Computed values

compound; symmetry; theory; remark; result
In2P2S2Te5Se; #1; r²SCAN; doubtful; static dielectric constant 12.5
Cd3Mg2S4Te; #160; MACE-MPA-0 (machine-learned potential); without LO-TO splitting; highest zone-center phonon 337 cm-1
MgHg3S2SeTe; Cm; HISS; -; volume 27.8 Å³/atom
Hg2Zn3S2Se3; R3m; PET-OMat-S (machine-learned potential); -; formation energy -0.48 eV/atom
BiRhTi; #216; vdW-DF; -; "elastic constant C44 24.29 GPa; Poisson's ratio (Hill average) 0.375; longitudinal speed of sound in a polycrystal 4.013 km/s; transverse speed of sound in a polycrystal 1.793 km/s; elastic Debye temperature 215.7 K"
Mg4O3F2; #12; HSE; -; calculated smallest direct gap 6.320 eV
Zn4AuTa; #191; SevenNet-0 (machine-learned potential); without LO-TO splitting; highest zone-center phonon 229 cm-1
Zn2NbZr3; #123; GGA-PBEsol; -; "resistivity times mean free path, ρλ (in the basal plane) 8.476 10⁻¹⁶ Ω m²; resistivity times mean free path, ρλ (along c) 20.76 10⁻¹⁶ Ω m²; Poisson's ratio (Hill average) 0.341; longitudinal speed of sound in a polycrystal 4.818 km/s; transverse speed of sound in a polycrystal 2.366 km/s; elastic Debye temperature 299.1 K"